Calculated properties

With r2SCAN+rVV10, we obtain for the band of the umbrella of CH3 bonded to C (2 modes per cell) at the reacting site after the step O-H* + GaEt3 → O-GaEt2* + C2H6 on hydroxyl-terminated monoclinic HfO2(-111) with 2.3 terminal and 2.3 bridged OH per nm² (computational cell 1.3 nm² in area) (remark: such values missed their lab check in r2SCAN+rVV10; the product may have lower forms) a harmonic wavenumber of the band's lowest mode of 1376 cm-1 and a harmonic wavenumber of the band's highest mode of 1389 cm-1.
Calculations on ZnSe (F-43m) with As on 6.25% of the Se sites (1.4×10²¹ cm⁻³) (periodic array of neutral dopants, at the undoped r2SCAN lattice, no spin-orbit coupling) with DFT (r2SCAN) (remark: not checked against measurements) yield a shift on doping of the lowest level into which the valence band edge splits of -0.475 eV, a spectral weight of the lowest level into which the valence band edge splits of 17 %, a shift on doping of the second-lowest level into which the valence band edge splits of 0.284 eV and a spectral weight of the second-lowest level into which the valence band edge splits of 81 %.
Calculations on the gas-phase protolysis AlH(CH3)2 + (CH3)3CNH2 → AlH((CH3)3CNH)(CH3) + CH4 with transition-state theory with Eckart tunneling on PW6B95-D3(BJ)//ωB97X-D3(BJ) (remark: the same calculation in ωB97M-V missed its lab check on rates) yield a log10 of the rate constant in cm³ molecule⁻¹ s⁻¹ (100 °C, high-pressure limit) of -17.0, a log10 of the rate constant in cm³ molecule⁻¹ s⁻¹ (200 °C, high-pressure limit) of -16.7, a log10 of the rate constant in cm³ molecule⁻¹ s⁻¹ (300 °C, high-pressure limit) of -16.5 and a log10 of the rate constant in cm³ molecule⁻¹ s⁻¹ (400 °C, high-pressure limit) of -16.2.
With DD-PBE0 on HSE06 geometries, we obtain for N on Ga's site in wurtzite GaN (space group P63mc) (charge -2, spin 1, about C1 symmetry, nucleus: Ga with 4 N at 1.91 to 1.93 Å, 2.69 Å from the atom with the most spin) (remark: the state is in doubt; the ground state is unsure) a quadrupole coupling eQVzz/h of ⁶⁹Ga of 19.1 MHz and a net spin on the atom (in its Voronoi cell) of 0.046 electrons.
With RPBE on r2SCAN geometries, we obtain for vacancy-mediated Pd diffusion in RhSi (space group Pnma, No. 62) (Rh-substitutional, in a pair with V_Rh, axes chosen so that c > a > b, rich limits at Δμ_i = 0 or zero vacancy formation energy, whichever is reached first, without other compounds) (remark: the same calculation in r2SCAN missed its lab check; an upper bound; diffusion in real samples may be far faster) an activation energy of diffusion with equilibrium vacancies (Rh-rich) of 5.29 eV and an activation energy of diffusion with equilibrium vacancies (Si-rich) of 3.71 eV.
Calculations on NO(ads) on bare β-phase Si3N4(0001) (intact molecule, surface coverage 0.67 nm^-2) with HSE06-D3//r2SCAN+rVV10 (remark: not checked against measurements; the surface is metastable, as it has a lower form) yield an adsorption energy (negative if bound) of -2.02 eV.
With hybrid DFT (HSE06), we obtain for an O vacancy (charge +1; the missing O was bonded to 2 Ga and 1 Zn; nearest metals Ga at 1.6 Å, Zn at 1.8 Å, Ga at 3.1 Å, Zn at 3.3 Å and Ga at 3.5 Å) in amorphous Ga-Zn oxide (Ga:Zn = 2:1) (remark: not checked against measurements; a learned potential made the glass) an energy relative to the mean of the two neighbouring charge states (positive if this form is never stable) of 0.48 eV.
Calculations on an In atom (with a share of the trapped electrons; neighbours O at 2.10, 2.16, 2.21 and 2.27 Å; nearest metal Ga at 2.73 Å; 1.8 Å from the defect) at an O vacancy (charge 0; the missing O was bonded to 2 In and 1 Ga; nearest metals Ga at 1.6 Å, In at 1.8 Å, In at 2.5 Å, In at 3.3 Å and In at 3.5 Å) in amorphous 4:1:1 indium-gallium-zinc oxide with HSE06 ΔSCF on r2SCAN geometries (remark: not checked against measurements; a learned potential made the glass) yield a core-level In 3d binding-energy shift (relative to its element's mean in the defect-free film) of -0.23 eV.
With rev-vdW-DF2, we obtain for the band of the Hf-Cl stretch of Cl bonded to Hf (one mode per cell) at the reacting site after the step La-O-H* + HfCl4 → La-O-HfCl3* + HCl (earlier: LaCp3 binds at O-H and loses Cp as CpH, then H2O replaces the grafted group's Cp with OH, releasing CpH (twice)) on alpha-cristobalite SiO2 (101) surface carrying 4.9 × 10¹⁴ single silanols/cm² (computational cell 1.6 nm² in area) (remark: the product may have lower forms) a mean length of the stretching bonds of 2.369 Å.
With DFT (r2SCAN), we obtain for an O atom (bonded to 2 In, 1 Ga and 1 Zn; 3.91 Å from the defect) at interstitial H (charge -1; as H on metal; nearest metals Zn at 1.7 Å, Zn at 1.7 Å, In at 3.2 Å, In at 3.2 Å and Zn at 3.5 Å) in amorphous 2:1:2 indium-gallium-zinc oxide (remark: not checked against measurements; a learned potential made the glass; usually not the lowest form at this charge; without the cell's charged background, about 0.2 eV higher per unit of positive charge; with the core hole its sign may differ) an initial-state O 1s binding-energy shift (relative to its element's mean in the defect-free film) of 0.04 eV and an initial-state O 1s binding-energy shift (relative to the same atom without the defect) of 0.02 eV.
Calculations on a S–Ti defect pair (SC–TiSi) in 4H-SiC (4H polytype, charge +2, on the C site with 4 Si at 1.89 Å and the Si site with 4 C at 1.88 to 1.89 Å, atom: S with 3 Si at 2.19 Å and 1 Ti at 2.46 Å, part of the defect) with DFT (r2SCAN) yield a Bader charge of S (ground state) of -1.48 e.
Calculations on the 10 O atoms (those within 4 Å of the defect) at an O vacancy (charge 0; the missing O was bonded to 4 In; nearest metals In at 1.7 Å, In at 2.0 Å, In at 2.5 Å, In at 2.9 Å and Zn at 3.7 Å) in amorphous 10:1:1 indium-gallium-zinc oxide with DFT (r2SCAN) (remark: not checked against measurements; a learned potential made the glass) yield a mean initial-state O 1s binding-energy shift (relative to the same atoms without the defect) of 0.04 eV.
Calculations on P21/c-phase ZrO2 with 3.12% of the cation sites taken by V and 1.56% of the anion sites taken by N (zero stress, one Zr31VO63N special quasirandom structure (SQS)) with r2SCAN+rVV10 (remark: not checked against measurements) yield a shortest edge of the pseudocubic cell of 5.124 Å, a middle edge of the pseudocubic cell of 5.218 Å and a longest edge of the pseudocubic cell of 5.290 Å.
Calculations on a-In-Ga-Zn-O (In:Ga:Zn = 1:3:6) containing an O_i defect (at a site where it relaxes in charge state 0 to a peroxide ion, with O–Zn bonds of 1.92, 1.95 and 2.24 Å on one O and 1.98 and 2.10 Å on the other) with HISS (remark: a learned potential made the glass; not checked against measurements, and a related check on crystals missed; one site in one model; includes a lasting rearrangement of the glass) yield a transition level below conduction band (0/-2) of 1.82 eV and a transition level above valence band (0/-2) of 1.95 eV.
With RPBE//rev-vdW-DF2, we obtain for H2 + Cl → HCl + H, all adsorbed, on Si-terminated HfSi(210) (axes b < c < a) (remark: freeing the products takes more than this barrier; a reactant or product has no intact minimum) an activation barrier from the separately adsorbed reactants of 1.55 eV.
Calculations on Os substituting for Ti (OsTi) in tetragonal SrTiO3 (space group I4/mcm, No. 140) (charge 0, spin 1, about C1 symmetry, nucleus: O with 1 Ti at 1.93 Å, 1 Os at 1.99 Å and 3 Sr at 2.67 to 2.81 Å, 1.99 Å from the atom with the most spin) with hybrid DFT (HSE06) (remark: some of the distortion may be the host's own) yield a principal ¹⁷O hyperfine value (smallest in size) of 2.11 MHz, a principal ¹⁷O hyperfine value (middle in size) of 4.13 MHz, a principal ¹⁷O hyperfine value (largest in size) of -7.67 MHz and a core-polarization part of the isotropic ¹⁷O hyperfine coupling of 2.70 MHz.
Calculations on a near-interface Si dangling bond backed by three Si, HfO2 on Si(001) (0.6 Å into the Si from interface 1, the upper (001) face of Si against HfO2, total charge 0, reaction: Si-F + H2O → Si-OH + HF) with hybrid DFT (HSE06) (remark: one path at one site in one model; the bonds that change differ from those named; an end point may not be fully relaxed; not checked against measurements) yield an energy of the initial state relative to the neutral passivated site alone and H2O in the gas of 0.04 eV.
Calculations on the proton-transfer transition state of the gas-phase ligand exchange RuF5 + CH3CH(CH3)OH → Ru(CH3CH(CH3)O)F4 + HF (S = 3/2) with ωB97X-D3(BJ) yield a H-F distance (forming bond) of 1.05 Å and a H-F Mayer bond order (forming bond) of 0.67.
With RPBE on rescaled r2SCAN geometries, we obtain for a free-standing 3.14 nm thick (001) film of IrSi (space group Pnma) (40 atomic layers, both faces Si-terminated and cut 0.89 Å above the next Ir layer) a density of states at the Fermi level of 0.405 states/(eV atom).
With HSE06 on r2SCAN geometries, we obtain for an O atom (bonded to 2 In and 2 Zn at 1.94 to 2.23 Å) in non-crystalline In-Zn oxide of metal composition In:Zn = 2:1 (quenched sample no. 4, free of defects) (remark: such values missed their lab check; a learned potential made the glass; the sign means little, as η is near 1) a quadrupole coupling C_Q of ¹⁷O of 3.16 MHz.
With DFT (r2SCAN), we obtain for a Zn atom (bonded to 4 O; 3.97 Å from the defect) at an O vacancy holding one H (charge -1; as H on metal; the missing O was bonded to 4 Zn; nearest metals Zn at 1.7 Å, Zn at 1.8 Å, Zn at 1.9 Å, Zn at 2.1 Å and Zn at 3.2 Å) in amorphous In-Zn oxide (In:Zn = 1:5) (remark: not checked against measurements; a learned potential made the glass; it may ionize in a larger cell; metals trap two of the electrons, and in HSE06 such forms are almost never as stable as charge +1; without the cell's charged background, about 0.2 eV higher per unit of positive charge; with the core hole its sign may differ) an initial-state Zn 1s binding-energy shift (relative to its element's mean in the defect-free film) of -0.25 eV and an initial-state Zn 1s binding-energy shift (relative to the same atom without the defect) of -0.23 eV.
Calculations on the reaction CHCHCCH* → CHCCHC* + H* on Rh(100) with rev-vdW-DF2 (remark: this method missed its lab check) yield an activation barrier from the adsorbed reactant of 0.70 eV.
Calculations on a recoil event initiated on the fluorine sublattice of AlF3 (176-atom α-AlF3 supercell at 0 K, knock-on atom bonded to 2 Al, direction [0.7 0.3 -1 0.95], angle to nearest bond 28°, miss distance 0.8 Å at the F atom 5.0 Å ahead) with r2SCAN molecular dynamics yield a greatest kinetic energy of any other atom (after a recoil of 35.7 eV) of 9.0 eV, a greatest kinetic energy of any other atom (after a recoil of 39.1 eV) of 9.7 eV and a greatest kinetic energy of any other atom (after a recoil of 42.8 eV) of 10.5 eV.
With optB86b-vdW on r2SCAN geometries, we obtain for dissolved Mn in Mo2C (space group Pbcn) (rich limits set by the pure elements or spontaneous vacancies, ignoring other compounds) (remark: not checked against measurements; this route is in doubt) an equilibrium activation energy of diffusion as an interstitial, from its most stable site (Mo-rich) of 4.09 eV and an equilibrium activation energy of diffusion as an interstitial, from its most stable site (C-rich) of 4.37 eV.
Calculations on CF2 on AlN(10-10) with OH on all top Al sites and H on all top N sites, one per site (coverage 1.08 per nm², reacted: CHOF2 (with OH from the surface, on Al)) with HSE06-D3//r2SCAN+rVV10 (remark: not checked against measurements; the surface is metastable, as it has a lower form; other products may be lower) yield a reactive adsorption energy from the gas (negative if exothermic) of -1.48 eV.
Calculations on an O atom (of a hydroxyl; neighbours Ga at 1.90 Å (which has 5 O), Zn at 2.10 Å (4 O), Zn at 2.13 Å (4 O); H at 0.993 Å; 0.99 Å from the defect) at interstitial H (charge +1; as a hydroxyl; nearest metals Ga at 2.3 Å, Zn at 2.4 Å, Zn at 2.5 Å, Zn at 2.5 Å and Ga at 2.9 Å) in a-InGaZnO4 (low density, 5.53 g/cc) (broadened by 1 eV, energy scale aligned to the experimental peak of ZnO) with LAK with a full core hole on r2SCAN geometries (remark: not checked against measurements; a learned potential made the glass) yield a peak cross-section of the O K-edge absorption (the only peak) of 1.62 Mb.
Calculations on H at the Σ3 (111)[1-10] symmetric tilt grain boundary in bcc W (interstitial occupancy, solute areal density of 5.75×10¹⁴ cm⁻²) with DFT (r2SCAN) yield a shortest H-W distance of 2.00 Å, a Bader charge of the H solute of -0.44 e and an expansion normal to the boundary, relative to the clean one of 0.06 Å.
Calculations on gaseous PMe2(NEtMe) (name: (ethylmethylamino)dimethylphosphine) with CCSD(T)//ωB97X-D3(BJ) (remark: not checked against measurements) yield a vertical ionization energy of 8.21 eV and an adiabatic ionization energy of 7.16 eV.
Calculations on the gas-phase reaction Ti(N(CH3)2)4 + SiH3NHSiH3 → Ti(N(SiH3)2)(N(CH3)2)3 + HN(CH3)2 (second reactant: a molecular model of an imide bridge; surface modeled: silicon nitride) with r2SCAN-D4 on a saddle from the learned potential OrbMol-v2 (remark: not checked against measurements; DFT didn't confirm this saddle) yield a transition-state electronic energy relative to the separated reactants (singlet path, step 1 of 2) of 9.4 kJ/mol.
Calculations on Al(CH3)2Cl* → Al(CH3)2* + Cl* on Al/Sc-terminated Al3Sc(111) with 4.3 preadsorbed N(CH3)2 per nm² (slab area 1.16 × 10⁻¹⁴ cm² per cell) with RPBE//rev-vdW-DF2 (remark: the barrier may be far too high, as the path may not begin at the reactant's lowest pose; the surface itself rearranges; the layer rearranges into a higher form than its reference, and a lower one may exist; a lower path, on which other bonds change too, may exist; any barrier to entering the layer is left out) yield an energy of the transition state relative to the gas-phase reactant of 2.00 eV.
Calculations on gaseous Ni(OH)(dmamp)⁺ (doublet, cation of: (1-dimethylamino-2-methyl-2-propoxo)(hydroxo)nickel) with PBE0-D3(BJ)//ωB97X-D3(BJ) yield an electronic energy of the quartet relative to the doublet of 0.52 eV.
Calculations on a bilayer of GaSe-type GaInSe2 (Se-In-Ga-Se from the bottom) on SnSe2 in AbC AccA stacking (registry given bottom first, anions in caps, strained to a shared lattice constant a) with rev-vdW-DF2 (remark: not checked against measurements) yield an electrostatic potential step (vacuum above minus below) of 323.3 mV, an interlayer shear mode of rigid layers of 14.5 cm-1 and an interlayer breathing mode of rigid layers of 25.7 cm-1.